compound; symmetry; method; result
LiSmO2; P2_1/c; DFT (r2SCAN); "rms displacement at 298 K (Li, a) 0.096 Å; rms displacement at 298 K (Li, b) 0.087 Å; rms displacement at 298 K (Li, c) 0.153 Å; rms displacement at 298 K (Sm, a) 0.063 Å; rms displacement at 298 K (Sm, b) 0.061 Å; rms displacement at 298 K (Sm, c) 0.065 Å"
BeS; P6_3mc; DFT (r2SCAN); "rms displacement at 298 K (Be, c) 0.084 Å; rms displacement at 298 K (Be, perpendicular to c) 0.084 Å; rms displacement at 298 K (S, c) 0.070 Å; rms displacement at 298 K (S, perpendicular to c) 0.070 Å"
Y3BiRu4O14; R-3m; DFT (r2SCAN); "rms displacement at 298 K (Y, c) 0.086 Å; rms displacement at 298 K (Y, perpendicular to c) 0.076 Å; rms displacement at 298 K (Bi, c) 0.057 Å; rms displacement at 298 K (Bi, perpendicular to c) 0.092 Å; rms displacement at 298 K (Ru, c) 0.053 Å; rms displacement at 298 K (Ru, perpendicular to c) 0.052 Å"
Sr2Fe2OS2F2; I4/mmm; DFT (r2SCAN); "rms displacement at 298 K (S, c) 0.087 Å; rms displacement at 298 K (S, perpendicular to c) 0.093 Å; rms displacement at 298 K (F, c) 0.104 Å; rms displacement at 298 K (F, perpendicular to c) 0.094 Å"
Cs4Cu3F10; C2; DFT (r2SCAN); "rms displacement at 298 K (F, a) 0.134 Å; rms displacement at 298 K (F, b) 0.144 Å; rms displacement at 298 K (F, c) 0.151 Å"
K2SrNb6Cl18; R-3; DFT (r2SCAN); "rms displacement at 298 K (Cl, c) 0.134 Å; rms displacement at 298 K (Cl, perpendicular to c) 0.134 Å"
KLiS; P4/nmm; DFT (r2SCAN); "rms displacement at 298 K (K, c) 0.137 Å; rms displacement at 298 K (K, perpendicular to c) 0.130 Å; rms displacement at 298 K (Li, c) 0.133 Å; rms displacement at 298 K (Li, perpendicular to c) 0.130 Å; rms displacement at 298 K (S, c) 0.116 Å; rms displacement at 298 K (S, perpendicular to c) 0.103 Å"
Rb2MoS4; Pnma; r2SCAN+rVV10; "rms displacement at 298 K (S, a) 0.158 Å; rms displacement at 298 K (S, b) 0.165 Å; rms displacement at 298 K (S, c) 0.174 Å"
RuAsTe; P21/c; DFT (r2SCAN); "rms displacement at 298 K (Ru, a) 0.056 Å; rms displacement at 298 K (Ru, b) 0.054 Å; rms displacement at 298 K (Ru, c) 0.054 Å; rms displacement at 298 K (As, a) 0.066 Å; rms displacement at 298 K (As, b) 0.063 Å; rms displacement at 298 K (As, c) 0.066 Å"
KCuS; Pnma; r2SCAN+rVV10; "rms displacement at 298 K (K, a) 0.193 Å; rms displacement at 298 K (K, b) 0.179 Å; rms displacement at 298 K (K, c) 0.201 Å; rms displacement at 298 K (Cu, a) 0.190 Å; rms displacement at 298 K (Cu, b) 0.152 Å; rms displacement at 298 K (Cu, c) 0.179 Å"
CaTe2O5; Pbcn; DFT (r2SCAN); "rms displacement at 298 K (Ca, a) 0.110 Å; rms displacement at 298 K (Ca, b) 0.097 Å; rms displacement at 298 K (Ca, c) 0.097 Å; rms displacement at 298 K (Te, a) 0.096 Å; rms displacement at 298 K (Te, b) 0.102 Å; rms displacement at 298 K (Te, c) 0.125 Å"
Zn3Ti2O7; Cmc21; DFT (r2SCAN); "rms displacement at 298 K (O, a) 0.082 Å; rms displacement at 298 K (O, b) 0.078 Å; rms displacement at 298 K (O, c) 0.081 Å"
BaSO4; Pnma; DFT (r2SCAN); "rms displacement at 298 K (Ba, a) 0.092 Å; rms displacement at 298 K (Ba, b) 0.122 Å; rms displacement at 298 K (Ba, c) 0.101 Å; rms displacement at 298 K (S, a) 0.092 Å; rms displacement at 298 K (S, b) 0.101 Å; rms displacement at 298 K (S, c) 0.092 Å"
Ba2MnNbO6; I4/mmm; r2SCAN+U; "rms displacement at 298 K (Ba, c) 0.079 Å; rms displacement at 298 K (Ba, perpendicular to c) 0.072 Å; rms displacement at 298 K (Mn, c) 0.084 Å; rms displacement at 298 K (Mn, perpendicular to c) 0.053 Å; rms displacement at 298 K (Nb, c) 0.056 Å; rms displacement at 298 K (Nb, perpendicular to c) 0.056 Å"
TlErS2; R-3m; r2SCAN+rVV10; "rms displacement at 298 K (Tl, c) 0.157 Å; rms displacement at 298 K (Tl, perpendicular to c) 0.142 Å; rms displacement at 298 K (Er, c) 0.097 Å; rms displacement at 298 K (Er, perpendicular to c) 0.081 Å; rms displacement at 298 K (S, c) 0.095 Å; rms displacement at 298 K (S, perpendicular to c) 0.091 Å"
CdP2O6; C2/c; DFT (r2SCAN); "rms displacement at 298 K (O, a) 0.126 Å; rms displacement at 298 K (O, b) 0.127 Å; rms displacement at 298 K (O, c) 0.124 Å"